## 2H-MoS2 (space group P63/mmc) with I replacing 2.08% of the S atoms (7.7×10²⁰ cm⁻³), bulk van der Waals crystal, ordered neutral dopants, lattice fixed at undoped-host r2SCAN+rVV10 values, 3m site
r2SCAN+rVV10 results
remark: not checked against measurements
mean nearest-neighbor distance of I: 2.758 Å
displacement of I from the lattice site: 0.42 Å
magnetic moment per dopant: 0.63 μB
mean nearest-neighbor distance of the replaced atom in the undoped host: 2.405 Å